First-principles data

| Formula | Case | Method | Shortest bond from adsorbate I to surface Co [Å] | Shortest bond from adsorbate I to surface Si [Å] |
|---|---|---|---|---|
| atomic I adsorbed on Si-terminated CoSi2(111) precovered with 0.7 iPr-dad per nm² | 1.49 nm² cell, iPr-dad: 1,4-diisopropyl-1,4-diazabutadiene | rev-vdW-DF2 | 2.68 | 2.83 |